Calculated properties

P-3m1 MgCl$_2$ (0001)/F-43m ZnSe (110)
functional: r²SCAN+rVV10
work of separation per unit area: 0.150 J m-2
shortest interfacial contact distance: 3.42 Å
potential step due to the interface dipole: -0.0592 eV

Cu in contact with a-HfO$_2$
functional: r2SCAN
remark: a learned potential made the glass; this method failed a lab check: effective work function on HfO₂
effective work function: 4.05 eV

ErIrB4 (space group Pbam, no. 55), partner: Cu(001)
functional: r²SCAN+rVV10
W$_{ad}$ on Cu(001) (r²SCAN+rVV10): 3.23 J m-2
r2SCAN+rVV10 wetting ratio with Cu(001): 0.79
γ$_{int}$ with Cu(001) (r²SCAN+rVV10): 1.92 J m-2

monolayer MoTe2 on W(111)
functional: r²SCAN+rVV10
unrelaxed work of separation W$_{sep}$: 1.67 J m-2
interfacial spacing: 2.16 Å
contact work function: 4.20 eV
ΔE$_{vac}$ on adding the sheet: 0.0359 eV

P-6m2 WC (10-10)/F-43m ZnS (110)
functional: r²SCAN+rVV10
shortest interfacial contact distance: 1.83 Å
potential step due to the interface dipole: 1.05 eV

R-3c AlF$_3$ (01-12)/P4/mbm KAlF$_4$ (001) heterojunction
functional: r²SCAN+rVV10 with HSE06 band edges
VBM of the film relative to the substrate: -5.68 eV
CBM of the film relative to the substrate: -4.63 eV

Fm-3m Co (111)/Fm-3m K$_2$Te (111)
functional: r²SCAN+rVV10
shortest interfacial contact distance: 2.56 Å
potential step due to the interface dipole: 3.89 eV

I4/mcm V5Si3(101) on 4H SiC(10-10)
functional: r²SCAN+rVV10
remark: this method failed a lab check: work of separation
work of separation per unit area: 3.68 J m-2

C2/m Ga2O3(100) on I41/amd ScPO4(110)
functional: r²SCAN+rVV10 with HSE06 band edges
VBM of the film relative to the substrate: 1.05 eV
CBM of the film relative to the substrate: -1.49 eV

P-3m1 Ta$_2$C (0001)/P-3m1 MgO$_2$H$_2$ (0001)
functional: r²SCAN+rVV10
remark: this method failed a lab check: work of separation
work of separation per unit area: 0.790 J m-2

F-43m GaN(111)B on P63mc ZnO(0001)A, fit 2
functional: r²SCAN+rVV10 with HSE06 band edges
VBM of the film relative to the substrate: 1.30 eV
CBM of the film relative to the substrate: 1.78 eV
experiment: the interface of GaN with ZnO: valence band offset = 0.8 eV (GaN's edge is the higher, (0001) face, after Ar+ sputtering, metallic Ga clusters present); the interface of ZnO with GaN: conduction band offset = 0.53 eV (in size, (0001) face, sputtered polycrystalline ZnO on GaN(0001), type II, photoemission)

BaCu$_2$O$_5$S$_2$Sc$_2$Sr$_2$ (space group I4/mmm, #139)
functional: r2SCAN
volume per atom: 15.6 A^3/atom

Pm-3m KZnF$_3$ (110)/Cmc2$_1$ Sr$_2$Nb$_2$O$_7$ (010) heterojunction
functional: r²SCAN+rVV10 with HSE06 band edges
VBM of the film relative to the substrate: -1.56 eV
CBM of the film relative to the substrate: 0.766 eV

Pm-3m TiIr3(100) on I4/mmm NbPd3(001)
functional: r²SCAN+rVV10
work of separation per unit area: 7.29 J m-2
shortest interfacial contact distance: 2.70 Å
work function difference (film minus the substrate): 0.367 eV

AcTe$_2$Se (2L)
functional: r²SCAN+rVV10
remark: this method failed a lab check: work of separation
separation energy per unit area: 0.353 J m-2

amorphous SiO$_2$/HfO$_2$ gate stack with 75% Be–25% Ta oxide dipole layer
functional: r2SCAN
remark: a learned potential made the glass
increase in total thickness (Δd): 1.65 Å
formation energy per cation from the crystalline oxide: 0.479 eV

Im-3m W (100)/I4$_1$/amd ZrSiO$_4$ (110), lattice match 2
functional: r²SCAN+rVV10
remark: this method failed a lab check: work of separation
work of separation per unit area: 1.73 J m-2

P6$_3$/mmc MoS$_2$ (0001)/P-4m2 AlInP$_2$ (112) [zincblende (110)]
functional: r²SCAN+rVV10
work of separation per unit area: 0.266 J m-2
shortest interfacial contact distance: 3.28 Å
potential step due to the interface dipole: 0.0562 eV

Al (111) on an YAlO$_3$ (001) substrate
functional: r²SCAN+rVV10
interfacial separation: 1.90 Å

Fe$_5$Mn$_3$W$_4$ (space group P-6m2, #187)
functional: r2SCAN
bulk elastic modulus: 213 GPa

amorphous BTaO4 on GaN
functional: r²SCAN with hybrid band edges
remark: a learned potential made the glass; this method failed a lab check: barrier for electrons
electron injection barrier: 1.71 eV

Fm-3m NaBr (110)/Immm CsS (011) heterojunction, lattice match 2
functional: r²SCAN+rVV10 with HSE06 band edges
VBM of the film relative to the substrate: -2.26 eV
CBM of the film relative to the substrate: 0.369 eV

I4$_1$/amd Mo$_2$N (100)/P6$_3$mc MgTe (10-10)
functional: r²SCAN+rVV10
remark: this method failed a lab check: work of separation
work of separation per unit area: 1.06 J m-2

F-43m CdS(110) on Fd-3m ZnAl2O4(110)
functional: r²SCAN+rVV10 with HSE06 band edges
VBM of the film relative to the substrate: 1.54 eV
CBM of the film relative to the substrate: -2.39 eV